compound & system & theory & remark & result \\
\hline
Si_2O≡Si dangling bond near the Si(001)/HfSiO$_{4}$ interface & 0.7 Å into the Si from interface 1, the upper (001) face of Si against HfSiO4, total charge 0, reaction: Si-H + HCl → Si-Cl + H2 & RPBE & one path at one site in one model; not checked against measurements & energy of the initial state with respect to a lone neutral passivated site and a free HCl molecule 1.82 eV; relative energy of the transition structure (zero: neutral passivated defect alone + gaseous HCl) 2.40 eV; energy of the separated products relative to the separated reactants 0.01 eV \\
Si_2O≡Si dangling bond near the Si(001)/Al$_{2}$O$_{3}$ interface & 0.6 Å into the Si from interface 1, the upper (001) face of Si against Al2O3, total charge 0, reaction: among the atoms of Si-H + HCl, a step that breaks Si-H and O-H and forms Si-Cl, Al-O and H-H & r2SCAN+rVV10 & one path at one site in one model; not checked against measurements & energy of the initial state with respect to a lone neutral passivated site and a free HCl molecule -0.29 eV \\